Computed values

[r2SCAN+rVV10] clean TiN(100), reaction Ru(C6H6)(chd) → Ru(chd)* + C6H6* (Ru(C6H6)(chd) = (benzene)(1,3-cyclohexadiene)ruthenium) at a full inhibitor layer of bis(dimethylamino)dimethylsilane (bound by SiMe2(NMe2)2 → SiC4H12N* + C2H6N*; 1.1 per nm²), 1.78 nm² supercell (remark: not checked against measurements; an unconfirmed saddle): transition-state level, with the zero of energy at the separated reactants = 0.99 eV, ΔETS = ETS(with inhibitor) − ETS(without inhibitor), best site on each surface = 1.95 eV
[HSE06-D3(BJ)//r2SCAN+rVV10 with a CCSD(T) cluster correction] (0001) surface of β-Si3N4 terminated by NH2 (6.0 nm⁻²) and NH (6.0 nm⁻²), etch step (*N)2(*NH)GeF + HCl(g) → (*N)2GeClF···*NH2 (HCl adding across the Ge-N back bond (to *NH); Ge in place of the reacting Si atom), 1.50 nm² surface cell (remark: r2SCAN+rVV10 missed its lab check on barriers; a higher saddle may lie on the way): transition-state energy minus the sum of the isolated reactant energies = 0.45 eV, activation barrier in the backward direction from an intermediate = 0.93 eV
[rev-vdW-DF2//r2SCAN+rVV10] non-crystalline SiO2 with 4.1 surface OH groups per square nanometer, reaction O-[C6H15Si]* + HfCp(NMe2)3 → O-Hf(C5H5)(NMe2)2* + [C6H15Si]NMe2 (HfCp(NMe2)3 = (cyclopentadienyl)tris(dimethylamido)hafnium) at a full inhibitor layer of butyl(dimethylamino)dimethylsilane (bound by SiMe2(nBu)(NMe2) + H* → SiC6H15* + C2H7N; 2.1 per nm²), less one molecule per cell,, 1.45 nm² supercell (remark: not checked against measurements; from a constrained structure, not a true saddle; one patch of a glass that a learned potential made; the slab has a lower form): transition-state level, with the zero of energy at the separated reactants = 0.98 eV, transition-state energy relative to the adsorbed state = 1.93 eV
[ωB97M-V//r2SCAN+rVV10] bare amorphous HfO2 surface, reaction Hf(NMe2)4 → Hf(NMe2)3* + NMe2* (Hf(NMe2)4 = tetrakis(dimethylamido)hafnium), 1.19 nm² supercell (remark: r2SCAN+rVV10 missed its lab check on barriers; one patch of a glass that a learned potential made; other bonds change too): transition-state level, with the zero of energy at the separated reactants = -3.78 eV
[rev-vdW-DF2//r2SCAN+rVV10] clean W(110), reaction Hf(NMe2)4 → C8H23HfN4* + H* (by C-H scission; Hf(NMe2)4 = tetrakis(dimethylamido)hafnium) at a full inhibitor layer of 3-hexyne (bound by hexyne → C6H9* + ½ H2; 3.4 per nm²), 1.48 nm² supercell (remark: not checked against measurements; an unconfirmed saddle): transition-state level, with the zero of energy at the separated reactants = 1.19 eV, transition-state energy relative to the adsorbed state = 1.81 eV, ΔETS = ETS(with inhibitor) − ETS(without inhibitor), best site on each surface = 4.23 eV
[HSE06-D3(BJ)//r2SCAN+rVV10] non-crystalline Al2O3 with 7.2 surface OH groups per square nanometer, reaction O-H* + acetone → O-(acetone·H)*, 1.11 nm² supercell (remark: r2SCAN+rVV10 missed its lab check on barriers; one patch of a glass that a learned potential made; the slab has a lower form): transition-state level, with the zero of energy at the separated reactants = 0.13 eV
[optB88-vdW//r2SCAN+rVV10] bare Cu(111), reaction RuO4 → RuO3* + O* at a full inhibitor layer of pyrrole (bound by pyrrole → C4H4N* + ½ H2; 4.0 per nm²), less one molecule per cell,, 1.48 nm² cell (remark: not checked against measurements): transition-state level, with the zero of energy at the separated reactants = -1.71 eV, transition-state energy relative to the adsorbed state = 1.05 eV, ΔETS = ETS(with inhibitor) − ETS(without inhibitor), best site on each surface = 0.18 eV
[rev-vdW-DF2 on r2SCAN+rVV10 geometries] amorphous hydrogenated silicon with 10 at.% hydrogen content (simulated as H12Si108), reaction Si-Si + H2 → Si-H + H-Si of one molecule with one Si-Si bond, minimum over the sampled bonds of this type (remark: barely checked against measurements; a learned potential made the glass; some cells of the glass have a lower form; probably about 0.2 eV too low, to judge by coupled cluster on molecules): ETS (vs. free gas + empty glass) = 0.94 eV